DFT results

| crystal | case | theory | remark | integral adsorption energy per H2O, starting from the uncovered film (negative for exothermic uptake) [eV] |
|---|---|---|---|---|
| Pca2_1 ZrO2 (001) slab in vacuum (6 cation layers) | polar axis [001], 2 H2O added to each side of the 27 Å² surface cell, positive and negative refer to the as-cut polarization | HSE06 on r2SCAN+rVV10 geometries | the same calculation in r2SCAN+rVV10 missed its lab check; the film left that phase as it relaxed, and what it became depends on the search; rough, as the bare film leaves this phase | -1.200 |
| freestanding Hf0.5Zr0.5O2 membrane with (101) faces and 8 cation layers, derived from the centrosymmetric Pbcn polymorph | Miller indices referred to a 4.9 × 5.7 × 5.2 Å cell, alternating Hf and Zr planes, 2 H2O adsorbed per 41 Å² cell on each surface | r2SCAN+rVV10 | this method missed its lab check; the bare film is only metastable; it may have no barrier to the lower form; only metastable | -1.772 |